First-principles data

DFT-PBEsol run on Ga4C3 (space group R-3m) finished: formation energy = 0.50 eV per atom
hybrid DFT (HSE06) run on Cr3Te2Se2 (space group C2/m) finished: formation energy = -0.67 eV per atom
DFT (LDA) run on nickel diselenide (space group Pa-3) (remark: doubtful: it includes the strain energy of another functional's geometry) finished: formation energy = -0.25 eV per atom [measured: formation enthalpy -0.37582 eV/atom]
DFT (LDA) run on BaTa4S6 (space group P4/mmm) (remark: doubtful: it includes the strain energy of another functional's geometry) finished: formation energy = -1.18 eV per atom
PET-OMAD-S (machine-learned potential) run on CaK2Se2 (space group P-3m1) finished: formation energy = -1.34 eV per atom
DFT-PBEsol run on ordered Zn0.25Hg0.75Te (space group P-43m) finished: formation energy = -0.22 eV per atom
r²SCAN+rVV10 run on PdSnSe4 (space group C2/m), starting from the P-1 structure finished: formation energy = -0.39 eV per atom
DFT (r2SCAN) run on NaAgTa2N4 (space group C2), ordered C2 structure finished: formation energy = -0.85 eV per atom
rVV10 run on Sn2GeSSe5 (space group P3m1) finished: formation energy = -0.23 eV per atom
r²SCAN+D3(BJ)-ATM run on C7H4Br2Se (space group P2_1/m) finished: formation energy = 0.12 eV per atom
SCAN run on BaAg2SiSe2Te2 (space group Fmm2) (remark: doubtful: it includes the strain energy of another functional's geometry) finished: formation energy = -0.72 eV per atom
DFT-PBEsol run on Zr4NbGa3 (space group I4/mmm) finished: formation energy = -0.46 eV per atom
DFT (LDA) run on PdTaF6 (space group Fm-3m) finished: formation energy = -2.58 eV per atom
MACE-MPA-0 (machine-learned potential) run on titanium nitride (space group Pm-3m) finished: formation energy = -0.89 eV per atom [measured: TiN (B1, Fm-3m): formation enthalpy -337.9 kJ/mol (298.15 K)]
SevenNet-0 (machine-learned potential) run on TiPtNiCd (space group I-4m2) (remark: doubtful: it relaxed to a cell whose proportions differ from the given one's by over 8%) finished: formation energy = -0.46 eV per atom
rev-vdW-DF2 run on In2Ga2Te3O3 (space group Cm) finished: formation energy = -0.88 eV per atom
DFT (r2SCAN) run on Sr6IrO (space group P-31m) finished: formation energy = -0.70 eV per atom
AM05 run on YRh3Si2 (space group P6/mmm) finished: formation energy = -1.08 eV per atom
MACE-MPA-0 (machine-learned potential) run on HfFeAl5 (space group P4/mmm) finished: formation energy = -0.40 eV per atom
DFT (r2SCAN) run on PtRh5Al6 (space group Cmmm) finished: formation energy = -1.14 eV per atom
SCAN+rVV10 run on MgCu2SiSSe3 (space group Cm) (remark: doubtful: it includes the strain energy of another functional's geometry) finished: formation energy = -0.66 eV per atom
PET-OMat-S (machine-learned potential) run on TaNb3Ni2Si4 (space group Cm) finished: formation energy = -0.68 eV per atom
TM run on Cs2Ca2H2Cl3F (space group Cmme) (remark: doubtful: it includes the strain energy of another functional's geometry) finished: formation energy = -1.95 eV per atom
DFT-PBEsol run on Fe2RuB3 (space group R32) finished: formation energy = -0.27 eV per atom
SG4 run on TaCu6Al5 (space group Cmmm) finished: formation energy = -0.13 eV per atom
RPA@r²SCAN run on YGeTeO6 (space group P312) finished: formation energy = -2.03 eV per atom
TM run on NbMoN2 (space group P-6m2) finished: formation energy = -0.82 eV per atom
PET-OMat-S (machine-learned potential) run on Mg2HgZnTe4 (space group R3m) finished: formation energy = -0.58 eV per atom
SOGGA run on Hf6PbAs2 (space group P3) (remark: doubtful: it includes the strain energy of another functional's geometry) finished: formation energy = -0.55 eV per atom
DFT-PBEsol run on Cs3SO4Br (space group P-43m) finished: formation energy = -1.80 eV per atom
PET-MAD-S 1.6 (machine-learned potential) run on Hf6CuTe2 (space group P-62m) finished: formation energy = -0.42 eV per atom
RPA@r²SCAN run on dimanganese phosphide (space group P6_3/mmc) finished: formation energy = -0.19 eV per atom